Q: What does PET-OMat-S (machine-learned potential) give for CdZn5S5Se (P3m1) (+1.6% biaxial strain in the (10-10) plane, other dimensions held)?
A: The elastic strain energy is 4.937 meV atom⁻¹ and the average in-plane normal stress (+ tensile, − compressive) is 2.213 GPa.

Task: estimate the PET-OMat-S (machine-learned potential) result for hexagonal vanadium disilicide (biaxially strained by -1.5% in the (10-10) plane).
Answer: elastic strain energy 8.233 meV atom⁻¹ and average in-plane normal stress (+ tensile, − compressive) -6.968 GPa

Q: What does PBE+D3(BJ) give for hexagonal gallium selenide (P-6m2) (under uniaxial strain of +2.4% in the [11-20] direction)?
A: The elastic strain energy is 3.358 meV atom⁻¹ and the uniaxial stress (tension positive) is 1.887 GPa.

Task: estimate the PET-OMAD-S (machine-learned potential) result for C15 LuNi2 (under uniaxial strain of +1.6% in the [001] direction).
Answer: elastic strain energy 1.308 meV atom⁻¹ and uniaxial stress (tension positive) 1.849 GPa

Q: What does PBE+D3(BJ) give for kesterite Cu2ZnSnSe4 (I-4) (+2.4% biaxial strain in the (001) plane, other dimensions held)?
A: The elastic strain energy is 11.38 meV atom⁻¹ and the average in-plane normal stress (+ tensile, − compressive) is 2.928 GPa.

Task: estimate the PET-OMat-S+D3(BJ) (machine-learned potential) result for trigonal TiSn3S7Se (P3m1) (under uniaxial strain of -1.6% in the [1-100] direction).
Answer: elastic strain energy 2.053 meV atom⁻¹ and uniaxial stress (tension positive) -1.857 GPa

Task: estimate the DFT-PBE result for a two-dimensional crystal of ordered YCI0.5Br0.5 (+3% in-plane uniaxial strain perpendicular to the shortest lattice vector, other dimensions fixed).
Answer: elastic strain energy 3.468 meV atom⁻¹ and uniaxial stress (tension positive) 1.852 N/m

Q: What does SCAN give for trigonal K2PtC2 (P-3m1) (applied [11-20]–[1-100] shear of +1.8%)?
A: The elastic strain energy is 0.222 meV atom⁻¹ and the shear stress component is 0.210 GPa.

Task: estimate the DFT-PBE result for RbLaS2 (R-3m) (-2% biaxial strain in the (0001) plane).
Answer: elastic strain energy 6.854 meV atom⁻¹ and average in-plane normal stress (+ tensile, − compressive) -1.746 GPa

Q: What does DFT (LDA) give for trigonal Sn3S5Se (P3m1) (biaxially strained by -1.5% in the (0001) plane)?
A: The elastic strain energy is 4.750 meV atom⁻¹ and the average in-plane normal stress (+ tensile, − compressive) is -2.376 GPa.

Q: What does DFT-PBEsol give for a two-dimensional crystal of ordered PbS0.5Se0.5 (uniaxially strained in-plane by -2%, normal to a shortest lattice vector) (remark: doubtful)?
A: The elastic strain energy is 2.161 meV atom⁻¹ and the uniaxial stress (tension positive) is -0.751 N/m.

Q: What does MACE-MPA-0+D3(BJ) (machine-learned potential) give for rhombohedral Zn3InGaO6 (R3m) (biaxially strained by +3.6% in the (0001) plane)?
A: The elastic strain energy is 21.19 meV atom⁻¹ and the average in-plane normal stress (+ tensile, − compressive) is 7.381 GPa.

Task: estimate the rev-vdW-DF2 result for orthorhombic Nb3MoS8 (Pmm2) (under uniaxial strain of +1% in the [001] direction).
Answer: elastic strain energy 0.837 meV atom⁻¹ and uniaxial stress (tension positive) 1.665 GPa

Q: What does DFT-r2SCAN give for TiGeSiO6 (P2) (-1% biaxial strain in the (001) plane)?
A: The elastic strain energy is 1.593 meV atom⁻¹ and the average in-plane normal stress (+ tensile, − compressive) is -1.343 GPa.

Q: What does GFN1-xTB (tight binding) give for trigonal ordered W0.75Mo0.25S0.5Se1.5 (P3m1) (+1.6% (0001) biaxial strain, out-of-plane dimension fixed)?
A: The elastic strain energy is 5.776 meV atom⁻¹ and the average in-plane normal stress (+ tensile, − compressive) is 3.016 GPa.

Q: What does DFT-PBE give for trigonal InGa2P3 (P3m1) (biaxially strained by -3.6% in the (11-20) plane)?
A: The elastic strain energy is 28.73 meV atom⁻¹ and the average in-plane normal stress (+ tensile, − compressive) is -5.771 GPa.

Task: estimate the SevenNet-l3i5 (machine-learned potential) result for hexagonal LuNi5 (P6/mmm) (applied [0001]–[11-20] shear of +2.25%).
Answer: elastic strain energy 1.343 meV atom⁻¹ and shear stress component 1.448 GPa

Q: What does MACE-MPA-0+D3(BJ) (machine-learned potential) give for rhombohedral InSbSe2Te (R3m) (+2% (0001) biaxial strain, out-of-plane dimension fixed)?
A: The elastic strain energy is 6.572 meV atom⁻¹ and the average in-plane normal stress (+ tensile, − compressive) is 1.834 GPa.

Q: What does DFT-PBE give for tetragonal ordered BaZr0.5Ti0.5O3 (P4/mmm) (+2.4% (001) biaxial strain, out-of-plane dimension fixed) (remark: doubtful: it includes the strain energy of another functional's geometry)?
A: The elastic strain energy is -8.888 meV atom⁻¹.

Task: estimate the PET-MAD-S 1.6 (machine-learned potential) result for InGa2AlSe6 (R3) (+2.4% biaxial strain in the (0001) plane, other dimensions held).
Answer: elastic strain energy 13.54 meV atom⁻¹ and average in-plane normal stress (+ tensile, − compressive) 3.835 GPa

Q: What does PET-MAD-S 1.6 (machine-learned potential) give for monoclinic TiTa2W3 (P2/m) (biaxially strained by +1.2% in the (100) plane)?
A: The elastic strain energy is 4.393 meV atom⁻¹ and the average in-plane normal stress (+ tensile, − compressive) is 3.491 GPa.

Q: What does SevenNet-l3i5 (machine-learned potential) give for NaCl-type tin antimonide (biaxially strained by +2.4% in the (001) plane)?
A: The elastic strain energy is 11.51 meV atom⁻¹ and the average in-plane normal stress (+ tensile, − compressive) is 2.455 GPa.

Q: What does PET-MAD-S 1.6 (machine-learned potential) give for naumannite (silver selenide) (biaxially strained by -0.75% in the (001) plane)?
A: The elastic strain energy is 0.381 meV atom⁻¹ and the average in-plane normal stress (+ tensile, − compressive) is -0.388 GPa.

Task: estimate the SevenNet-l3i5 (machine-learned potential) result for orthorhombic Hf2ZrNbO8 (Pmm2) (biaxially strained by +1.5% in the (001) plane).
Answer: elastic strain energy 8.312 meV atom⁻¹ and average in-plane normal stress (+ tensile, − compressive) 7.689 GPa

Q: What does PET-OMat-S+D3(BJ) (machine-learned potential) give for tetragonal ordered Hf0.75Zr0.25O2 (P-4m2) (under uniaxial strain of +1.5% in the [100] direction)?
A: The elastic strain energy is 1.823 meV atom⁻¹ and the uniaxial stress (tension positive) is 3.523 GPa.

Q: What does DFT-r2SCAN give for In2VPO8 (Amm2) (+3.6% biaxial strain in the (001) plane, other dimensions held)?
A: The elastic strain energy is 23.13 meV atom⁻¹ and the average in-plane normal stress (+ tensile, − compressive) is 7.750 GPa.

Task: estimate the PET-OMat-S (machine-learned potential) result for rhombohedral Ti2Si3C5 (R3m) (biaxially strained by +2.4% in the (0001) plane).
Answer: elastic strain energy 16.01 meV atom⁻¹ and average in-plane normal stress (+ tensile, − compressive) 8.818 GPa

Q: What does DFT-PBEsol give for orthorhombic cobalt monoboride (Pnma) (under uniaxial strain of -1.2% in the [100] direction)?
A: The elastic strain energy is 1.099 meV atom⁻¹ and the uniaxial stress (tension positive) is -3.792 GPa.

Task: estimate the MACE-MPA-0 (machine-learned potential) result for trigonal ordered Ta0.375Nb0.625N (P3m1) (biaxially strained by -1.6% in the (0001) plane).
Answer: elastic strain energy 14.03 meV atom⁻¹ and average in-plane normal stress (+ tensile, − compressive) -13.12 GPa

Q: What does DFT-PBEsol give for monoclinic ordered Si2.5Ge0.5N4 (Pm) (under uniaxial strain of +3% in the [100] direction)?
A: The elastic strain energy is 7.752 meV atom⁻¹ and the uniaxial stress (tension positive) is 8.224 GPa.

Task: estimate the PET-OMat-S (machine-learned potential) result for trigonal CaMg2Bi2 (P-3m1) (under uniaxial strain of +1% in the [1-100] direction, other dimensions fixed).
Answer: elastic strain energy 0.600 meV atom⁻¹ and uniaxial stress (tension positive) 0.626 GPa

Q: What does r²SCAN+D3(BJ) give for cubic zinc telluride (biaxially strained by -2% in the (110) plane)?
A: The elastic strain energy is 7.385 meV atom⁻¹ and the average in-plane normal stress (+ tensile, − compressive) is -2.123 GPa.